{"compound": "KAgO", "space_group": "P4/nmm", "method": "AFQMC", "cohesion energy [eV/atom]": 2.700}
{"compound": "CaMg₂Se₂S", "space_group": "Imm2", "method": "AFQMC", "cohesion energy [eV/atom]": 3.999}
{"compound": "H₃OCl", "space_group": "R3m", "method": "AFQMC", "cohesion energy [eV/atom]": 3.180}
{"compound": "LiF", "space_group": "P63/mmc", "method": "AFQMC", "cohesion energy [eV/atom]": 4.452, "experimental value": "LiF (Fm-3m): cohesive energy 4.4 eV per atom (298 K, enthalpy of atomization at 25 C)"}
{"compound": "chalcopyrite CuAlS₂", "space_group": "I4̄2d", "method": "AFQMC", "cohesion energy [eV/atom]": 4.338}
{"compound": "wurtzite ZnO", "method": "AFQMC", "cohesion energy [eV/atom]": 3.817, "experimental value": "cohesive energy 173.8 kcal/mol, or 3.768 eV per atom"}
{"compound": "SrMgS4", "space_group": "I222", "method": "AFQMC", "cohesion energy [eV/atom]": 3.850}
{"compound": "NaAlO2", "space_group": "I-42d", "method": "AFQMC", "cohesion energy [eV/atom]": 5.398}
{"compound": "B₄AsP₃", "space_group": "Cm", "method": "AFQMC", "cohesion energy [eV/atom]": 5.077}
{"compound": "KHS", "space_group": "R3m", "method": "AFQMC", "cohesion energy [eV/atom]": 3.004}
{"compound": "NaCl-type TlBr", "method": "AFQMC", "cohesion energy [eV/atom]": 2.841, "experimental value": "TlBr (CsCl type, Pm-3m): cohesive energy 2.389 eV per atom"}
{"compound": "BaSrAsBr", "space_group": "R3m", "method": "AFQMC", "cohesion energy [eV/atom]": 3.786}